According to DFT (LDA), a 2D slab of carbon (remark: doubtful) has an E$_{vac}$ − E$_F$ of 4.65 eV.